Simulation summary

crystal	symmetry	system	method	remark	γ_surf [J/m²]	experiment
hcp Al	P63/mmc	(11-20) surface, 15.8 Å film	DFT-PBEsol	doubtful: it includes the strain energy of another functional's geometry	1.12	Al (fcc, Fm-3m): mean surface energy = 1.1 J/m²